We ran r2SCAN on migration of the La interstitial in zircon-type ZrSiO<sub>4</sub> (q = +3) (remark: In r2SCAN a form with the displaced host atom further from the guest, or the host further rearranged, lies up to 0.2 eV below the lowest compact form) and found that its migration energy (E<sub>m</sub>) parallel to [0 0 1] is 1.76 eV and its upper limit of the migration energy for three-dimensional diffusion is 2.32 eV.
We ran CCSD(T) embedded in RPA+ on B migration by the interstitial mechanism in Si (diamond-cubic, charge -1) (remark: HSE06's gap at that k-point is only 0.35 eV in one structure, and the RPA is unsure at small gaps; The program warned of excitonic_instability and gap_may_close; The program warned of embedding_orbital_count_uncertain, excitonic_instability and gap_may_close) and found that its migration energy barrier for 3D percolation is 0.57 eV.